DFT results

amorphous SiO2 slab terminated with OH at an areal density of 4.1 nm⁻², etch step (*O)SiF3 + Cl2(g) → *OCl + SiClF3(g) (Cl2 breaking the last Si-O back bond; once the site has reacted with 1 HF), at the Si that starts bonded to F at 1.56, F at 1.57, F at 1.58 and O at 1.59 Å, whose 1.59 Å bond breaks, 1.45 nm² cell by RPBE//r2SCAN+rVV10 (remark: not checked against measurements; one patch of a glass that a learned potential made; one site of one small amorphous model; the surface is metastable, as it has a lower form) → adsorption energy before reaction (negative if bound) 0.04 eV, reaction energy (from the separated reactants to the separated products) 1.19 eV, reaction energy (from the separated reactants to the adsorbed products, before desorption) 1.45 eV, desorption energy of the gaseous product -0.26 eV